{"compound": "YInB2N4", "space_group": "Cm", "method": "r2SCAN meta-GGA", "volume [Å³/atom]": 12.4}
{"compound": "orthorhombic C1 Ge1 Si2 (100)", "space_group": "Pmn21", "system": "10.1 Å thick layer", "method": "DFT (PBE)", "calculated band gap [eV]": 0.30}
{"compound": "rhombohedral zirconium carbide (Zr3C2)", "space_group": "R-3c", "system": "(0001) face, 5.4 Å thick layer", "method": "r2SCAN meta-GGA", "mean distance to the nearest neighbour [Å]": 2.030, "distance between the film's outermost nuclei [Å]": 2.615, "shortest distance between two atoms [Å]": 1.485}
{"compound": "hexagonal tantalum vanadium tungsten nitride (TaVWN3)", "space_group": "P-6", "system": "Nb(Ta) defect, 25% Nb-doped", "method": "DFT (PBEsol)", "density of states within about 0.4 eV of the Fermi level [states/eV per atom]": 0.555}